At the r2SCAN with spin–orbit coupling level, free holes in γ-TaON shows a highest power factor over relaxation time (300 K) of 17 ×10¹⁰ W/(m K² s), a highest power factor over relaxation time (600 K) of 23 ×10¹⁰ W/(m K² s) and a highest power factor over relaxation time (900 K) of 25 ×10¹⁰ W/(m K² s).
At the HSE06 with spin–orbit coupling level, free holes in chalcopyrite CdSiAs₂ shows a highest power factor over relaxation time (with a coefficient of at least 100 microvolt per K, 300 K) of 6.3 ×10¹⁰ W/(m K² s).
According to r2SCAN with spin–orbit coupling, n-type conduction in MgBeS₂ (space group Cm, #8) has a highest power factor over relaxation time (300 K) of 9.4 ×10¹⁰ W/(m K² s), a highest power factor over relaxation time (600 K) of 25 ×10¹⁰ W/(m K² s) and a highest power factor over relaxation time (900 K) of 42 ×10¹⁰ W/(m K² s).
At the r2SCAN with spin–orbit coupling level, n-type conduction in Ba₂SrB₆O₁₂ (space group R3̄c, #167) shows a highest power factor over relaxation time (300 K) of 3.2 ×10¹⁰ W/(m K² s), a highest power factor over relaxation time (600 K) of 9.1 ×10¹⁰ W/(m K² s) and a highest power factor over relaxation time (900 K) of 15 ×10¹⁰ W/(m K² s).
According to HSE06 with spin–orbit coupling, free holes in ordered ZnTe₀.₂₅Se₀.₇₅ (space group P4̄3m, #215) has a highest power factor over relaxation time (300 K) of 6.3 ×10¹⁰ W/(m K² s), a highest power factor over relaxation time (600 K) of 19 ×10¹⁰ W/(m K² s) and a highest power factor over relaxation time (900 K) of 41 ×10¹⁰ W/(m K² s).
At the HSE06 with spin–orbit coupling level, holes in SrYCuSe3 (space group Cmcm) shows a highest power factor over relaxation time (300 K) of 5.6 ×10¹⁰ W/(m K² s), a highest power factor over relaxation time (600 K) of 16 ×10¹⁰ W/(m K² s) and a highest power factor over relaxation time (900 K) of 27 ×10¹⁰ W/(m K² s).
At the HSE06 with spin–orbit coupling level, free holes in SnIrS (space group P2₁/c, #14) shows a highest power factor over relaxation time (300 K) of 3.9 ×10¹⁰ W/(m K² s), a highest power factor over relaxation time (600 K) of 13 ×10¹⁰ W/(m K² s) and a highest power factor over relaxation time (900 K) of 25 ×10¹⁰ W/(m K² s).
At the HSE06 with spin–orbit coupling level, n-type conduction in AuAsS (space group Pca2₁, #29) shows a highest power factor over relaxation time (with a coefficient of at least 100 microvolt per K, 300 K) of 5.1 ×10¹⁰ W/(m K² s) and a highest power factor over relaxation time (with a coefficient of at least 100 microvolt per K, 600 K) of 20 ×10¹⁰ W/(m K² s).
At the HSE06 with spin–orbit coupling level, n-type conduction in C15 Laves phase BaPd₂ (space group Fd3̄m, #227) shows a highest power factor over relaxation time (300 K) of 11 ×10¹⁰ W/(m K² s), a highest power factor over relaxation time (600 K) of 34 ×10¹⁰ W/(m K² s) and a highest power factor over relaxation time (900 K) of 49 ×10¹⁰ W/(m K² s).
At the HSE06 with spin–orbit coupling level, free holes in ordered Mg₀.₅Cd₀.₅Se (space group P4̄m2, #115) shows a highest power factor over relaxation time (300 K) of 8.5 ×10¹⁰ W/(m K² s), a highest power factor over relaxation time (600 K) of 29 ×10¹⁰ W/(m K² s) and a highest power factor over relaxation time (900 K) of 55 ×10¹⁰ W/(m K² s).
According to r2SCAN with spin–orbit coupling, n-type conduction in SrLa₄Al₄TiO₁₅ (space group Cmmm, #65) has a highest power factor over relaxation time (300 K) of 11 ×10¹⁰ W/(m K² s), a highest power factor over relaxation time (600 K) of 22 ×10¹⁰ W/(m K² s) and a highest power factor over relaxation time (900 K) of 30 ×10¹⁰ W/(m K² s).
At the HSE06 with spin–orbit coupling level, free holes in Sr₂AgCuSe₂F₂ (space group P4̄m2, #115) shows a highest power factor over relaxation time (with a coefficient of at least 100 microvolt per K, 300 K) of 7.6 ×10¹⁰ W/(m K² s).
At the HSE06 with spin–orbit coupling level, electrons in La2HfO5 (space group C2/c) shows a highest power factor over relaxation time (300 K) of 4.0 ×10¹⁰ W/(m K² s), a highest power factor over relaxation time (600 K) of 10 ×10¹⁰ W/(m K² s) and a highest power factor over relaxation time (900 K) of 17 ×10¹⁰ W/(m K² s).
According to r2SCAN with spin–orbit coupling, n-type conduction in ordered In₁.₅Al₀.₅F₃ (space group Fmmm, #69) has a highest power factor over relaxation time (300 K) of 22 ×10¹⁰ W/(m K² s), a highest power factor over relaxation time (600 K) of 50 ×10¹⁰ W/(m K² s) and a highest power factor over relaxation time (900 K) of 75 ×10¹⁰ W/(m K² s).
According to r2SCAN with spin–orbit coupling, n-type conduction in LaLuO₃ (space group R3̄c, #167) (remark: The electrons are so heavy that they may hop rather than move in bands, which the calculation assumes) has a highest power factor over relaxation time (300 K) of 13 ×10¹⁰ W/(m K² s), a highest power factor over relaxation time (600 K) of 12 ×10¹⁰ W/(m K² s) and a highest power factor over relaxation time (900 K) of 11 ×10¹⁰ W/(m K² s).
According to HSE06 with spin–orbit coupling, free holes in InAl(BO₃)₂ (space group R3̄, #148) has a highest power factor over relaxation time (300 K) of 35 ×10¹⁰ W/(m K² s), a highest power factor over relaxation time (600 K) of 52 ×10¹⁰ W/(m K² s) and a highest power factor over relaxation time (900 K) of 56 ×10¹⁰ W/(m K² s).